Calculated properties

HSE06 predicts that NdSe (space group No. 225) (on the lattice of NdTe) has a maximum local spin moment of 3.180 μ_B. As measured, unstrained NdSe (cubic, Fm-3m) has an ordered moment of 1.57 μB (for Nd, 4.2 K).
PBE predicts that Sn3Ge (space group No. 156) has a mass per unit volume of 5.376 g cm⁻³, an average nearest-neighbor distance of 2.740 Å, a unit cell dimension a of 4.526 Å, a unit-cell edge length c of 7.466 Å and an average distance from the Ge site to its 4 nearest neighbors of 2.733 Å.
GW (G₀W₀@PBE) predicts that GaAlN2 (space group No. 156) (+1% uniaxial strain along [0001]) has a calculated direct gap E_g,dir of 4.194 eV.
PBE predicts that Ge7C (space group No. 156) (remark: doubtful) has a density of states within about 0.4 eV of the Fermi energy of 0.120 states/eV per atom.
PBEsol predicts that Ruddlesden-Popper Ba2SnO4 (space group No. 139) (+3% biaxial strain in the (110) plane, other dimensions held) has a static dielectric constant of 26.4.
HSE06@PBE gives ZnAl2P2I2 (space group No. 5) (+2% biaxial strain in the (001) plane, other dimensions held) a calculated bandgap of 1.76 eV.
GW (G₀W₀@PBE) gives AlBN2 (space group No. 115) (+2% biaxial strain in the (110) plane) a calculated direct gap E_g,dir of 4.425 eV.
LDA predicts that ScTaCl8 (space group P2) (remark: doubtful) has an orientationally averaged effective hole mass (harmonic average) of 1.547 m0.
PBE predicts that InGaBN3 (space group No. 8) has an average electron effective mass of 0.22 m0.
PET-OMAD-S (machine-learned potential) gives tetragonal ZrOS (-3% uniaxial strain along [110]) (remark: without LO-TO splitting) a highest optical phonon frequency at Γ of 611 cm⁻¹.
PBE predicts that TaMoN2 (space group Pmm2) (on the lattice of TaNbN2) has an average nearest-neighbor distance of 2.225 Å and an average distance from the Mo site to its 6 nearest neighbors of 2.248 Å.
Stillinger-Weber (force field) predicts that CdZn3S2Te2 (space group No. 38) (Ima2 order) has an E − E(Cmm2 ordering) of 1.229 meV per atom.